First-principles data

Calculations on SrLa<sub>2</sub>S<sub>2</sub>F<sub>4</sub> (space group I4/mmm, tetragonal) (biaxial ε<sub>∥</sub> = -0.5%, (001) plane) with AM05 yield an E<sub>strain</sub> of 0.540 meV per atom and a direction-averaged in-plane stress σ<sub>ip</sub> (positive for tension) of -0.763 GPa.

With vdW-DF-C09, we obtain for Cd<sub>2</sub>HgZn<sub>3</sub>Te<sub>6</sub> (space group P3m1, trigonal) a harmonic mean of the directional hole effective masses of 0.164 m_0.